Calculated properties

1. alpha-Al<sub>2</sub>O<sub>3</sub>, Ge<sub>Al</sub> center, spin magnetic moments of 0 and 1 μB in charge states -1 and -2, respectively: DFT (r2SCAN) (remark: one charge is never the lowest (negative U); such energies were too low in their lab check) vertical optical transition energy for electron ionization at q = -2 1.97 eV, vertical optical emission energy, defect to valence band, charge -2 before capture 5.18 eV
2. α-cristobalite SiO2(101) with 4.9 single silanols per nm², reaction O-Al(iBu)2* + NH3 → O-Al(iBu)(NH2)* + isobutane (co-reactant's ligand exchange; following O-H* + Al(iBu)3 → O-Al(iBu)2* + isobutane; the grafted Al is bonded to one O and one OH of the surface), 1.63 nm² cell: r2SCAN+rVV10 ZPE correction to the activation energy relative to the adsorbed state -0.12 eV, ΔZPE‡ relative to the separated reactants 0.01 eV, zero-point contribution to the reaction energy, with reactants and products each at infinite separation 0.07 eV